DFT results

compound  symmetry  system  method  surface energy [J/m²]
Fe3Pt2Pd  P2/m  (001) surface, 6.5 Å film  PBEsol  2.02
ordered Mg0.25Cd0.25Zn0.5Te  P3m1  (11-20) facet, slab thickness = 6.6 Å  r2SCAN+rVV10  0.38